Compound; Symmetry; System; Theory; Result
Ca2VN3; C2/c; -; DFT (PBEsol); lowest optical phonon at the zone centre (negative if imaginary) -255.4 cm⁻¹
cadmium carbodiimide; R-3m; under uniaxial strain of +0.75% in the [1-100] direction; DFT (PBEsol); computed band gap 2.25 eV
TiV2CN2; I4mm; -; DFT (PBEsol); "density of states within about 0.2 eV of the Fermi level 0.553 states/eV per atom; shear modulus (Hill average) 195.4 GPa; Young's modulus (Hill average) 484.9 GPa; elastic constant C11 594.0 GPa; elastic constant C12 257.5 GPa; elastic constant C13 136.8 GPa"
Ta3Cd; Cmmm; -; DFT (PBEsol); "transverse speed of sound in a polycrystal 1.899 km/s; elastic Debye temperature 242.2 K"
InAlPAs; P3m1; -; EV93; "mean electronic relative permittivity 8.879; long-wavelength refractive index (mean over directions) 2.980"
tungsten diarsenide; C2/m; under uniaxial strain of +3% in the [010] direction; DFT (PBEsol); volume 16.9 Å³ per atom
W2GaC; R3m; +1.2% (0001) biaxial strain; PET-OMAD-S (machine-learned potential); volume 13.0 Å³ per atom
MnCuP4; P2/m; -; PBEsol+SOC; density of states within about 0.2 eV of the Fermi level 0.369 states/eV per atom